DFT results

## Al₃GaO₄ (#1), +2.4% uniaxial strain along [001]
PET-MAD-S 1.6 (machine-learned potential) results
volume: 14.9 Å³/atom